## Mo (110) on top of brookite-type TiO2 (110)
r2SCAN+rVV10 results
remark: this method failed a lab check: a work of adhesion's change between two substrates
ideal work of separation: 2.57 J m-2
Wad (capped at 2γ_metal): 2.57 J m-2
equilibrium wetting angle θeq: 104 degrees

## PdTe2 (0001) [P-3m1] deposited on ScPdSb (110) [F-43m]
r2SCAN+rVV10 results
remark: this method failed a lab check: work of separation
ideal work of separation: 1.25 J m-2

## BaF2 (111) [Fm-3m] deposited on BaSiO3 (001) [P2_12_12_1]
r2SCAN+rVV10 results
ideal work of separation: 0.476 J m-2
minimum atom–atom distance between film and substrate: 2.60 Å
interface dipole barrier: 0.534 eV

## R-3m Y2C(0001) on Fm-3m Co(111)
r2SCAN+rVV10 results
ideal work of separation: 3.49 J m-2
minimum atom–atom distance between film and substrate: 2.68 Å
junction contact potential: -1.32 eV

## SrSn (010) [Cmcm] deposited on Nb2C (100) [Pnma]
r2SCAN+rVV10 results
ideal work of separation: 2.06 J m-2
minimum atom–atom distance between film and substrate: 2.83 Å
junction contact potential: -1.31 eV

## Ir(001) on SnO2(110) (rutile structure)
r2SCAN+rVV10 results
remark: this method failed a lab check: a work of adhesion's change between two substrates
ideal work of separation: 2.03 J m-2
Wad (capped at 2γ_metal): 2.03 J m-2
equilibrium wetting angle θeq: 115 degrees

## ZnS (110) [F-43m] deposited on Y2SiO5 (20-1) [C2/c]
r2SCAN+rVV10 results
ideal work of separation: 0.658 J m-2
minimum atom–atom distance between film and substrate: 1.94 Å
interface dipole barrier: 1.09 eV

## AuSn (10-11) [P6_3/mmc] deposited on MgCl2 (0001) [P-3m1]
r2SCAN+rVV10 results
remark: this method failed a lab check: work of separation
ideal work of separation: 0.260 J m-2

## W (110) [Im-3m] deposited on Sc2O3 (110) [Ia-3]
r2SCAN+rVV10 results
remark: this method failed a lab check: work of separation
ideal work of separation: 1.81 J m-2

## Y2C (10-14) [R-3m] deposited on V3Ge (100) [Pm-3n]
r2SCAN+rVV10 results
ideal work of separation: 2.61 J m-2
minimum atom–atom distance between film and substrate: 1.89 Å
junction contact potential: -0.862 eV

## P6/mmm MgB2(10-10) on I4/mcm W5Si3(110)
r2SCAN+rVV10 results
ideal work of separation: 4.75 J m-2
minimum atom–atom distance between film and substrate: 2.05 Å
junction contact potential: 0.125 eV

## BeSe (110) [F-43m] deposited on CuAlS2 (110) [I-42d]
r2SCAN+rVV10 results
ideal work of separation: 1.43 J m-2
minimum atom–atom distance between film and substrate: 2.07 Å
interface dipole barrier: -0.0823 eV